Crystal	Symmetry	Functional	Result
monoclinic CoRhZrTe6 (cobalt rhodium zirconium telluride)	No. 8	r²SCAN+rVV10	ρ 7.26 g/cm^3; energy above the convex hull of competing phases 47 meV per atom; E_coh 4.06 eV/atom; density of states at the Fermi level 0.37 per eV per atom
rhombohedral InBS3	No. 148	r²SCAN+rVV10	cell volume per atom 20 Å³/atom
orthorhombic Sb2SiS5	No. 18	r²SCAN+rVV10	E_form -0.5 eV/atom
triclinic BiGaTiS5 (bismuth gallium titanium sulfide)	No. 2	r²SCAN+rVV10	net spin moment 0.0 μB/atom